DFT results

formula, space group, system, theory, remark, ω_max(Γ) [cm-1]
GaBiO3, "R-3, rhombohedral", -, HSE06+D3(BJ), without LO-TO splitting, 735
Al2AuNb, "P4/mmm, tetragonal", "+2% biaxial strain in (100), no Poisson relaxation", DFT-HSE06, without LO-TO splitting, 307
AlScZnSe3Te, "P1, triclinic", -, PET-OMAD-S (machine-learned potential), without LO-TO splitting, 355
V4C, I41/amd, -, DFT-PBEsol, without LO-TO splitting, 693
AgRb3Te, "P6_3/m, hexagonal", -, DFT-HSE06, without LO-TO splitting, 182
Na2ScSbTe4, P2/m, -, PET-OMat-S (machine-learned potential), without LO-TO splitting, 210
Sr3NF3, "Pm-3m, cubic", -, PET-MAD-S 1.6 (machine-learned potential), without LO-TO splitting, 297
2Ha-TaSe2, -, sheared by +1.12% between the [1-100] and [0001] axes, rVV10, without LO-TO splitting, 249
AgCuIn, I4mm, -, PET-OMAD-S (machine-learned potential), without LO-TO splitting, 167
SnLa2SrO6, "R3, rhombohedral", -, DFT-r2SCAN, without LO-TO splitting, 599
TlBa2IO6, "R3, rhombohedral", same cell size and shape as Sr2TlIO6, DFT-r2SCAN, without LO-TO splitting, 643
Ti2GeN, "R-3m, rhombohedral", -, SevenNet-0 (machine-learned potential), without LO-TO splitting, 552
Ba2Rb2AsSb, "P4mm, tetragonal", -, PET-MAD-S 1.6 (machine-learned potential), without LO-TO splitting, 125
GaPtTa, "P6_3/mmc, hexagonal", -, DFT-HSE06, without LO-TO splitting, 238
Pd7Ca, "Fm-3m, cubic", -, GFN1-xTB (tight binding), without LO-TO splitting, 305
ordered AlP0.75As0.25, "P3m1, trigonal", -, PBEsol+D3(BJ), without LO-TO splitting, 463
BeO2, "Pa-3, cubic", -, DFT-PBEsol, without LO-TO splitting, 939
TiCd2Se2S2, "Fmm2, orthorhombic", -, PET-OMat-S (machine-learned potential), without LO-TO splitting, 402
AuIrHf4, "P4/mmm, tetragonal", uniaxial strain ∥ [001]: +2%, DFT-HSE06, without LO-TO splitting, 183
Pb2SrTl2Se4, "C2/m, monoclinic", -, DFT-r2SCAN, without LO-TO splitting, 169
GaBP2, "P-4m2, tetragonal", -, DFT-PBEsol, without LO-TO splitting, 676
Cu3InY2O6, "C2/m, monoclinic", under 4 GPa pressure, DFT-PBEsol, without LO-TO splitting, 689
ZnMg4S4Te, "Imm2, orthorhombic", -, DFT-r2SCAN, without LO-TO splitting, 386
AlNbTiN, "P-6m2, hexagonal", -, PET-MAD-S 1.6 (machine-learned potential), without LO-TO splitting, 518